Calculated properties

crystal  symmetry  theory  ω$_{p}$ [eV]  RMS Fermi velocity [×10⁵ m/s]  ρ$_{0λ}$ product [×10⁻¹⁶ Ω m²]  ω$_{p}$,min [eV]  maximum plasma energy ħω_p [eV]  figure of merit ρλ along the optimal transport axis [×10⁻¹⁶ Ω m²]
Y3C5  P4/mmm  r²SCAN  2.65  4.81  37.4  1.61  3.04  28.8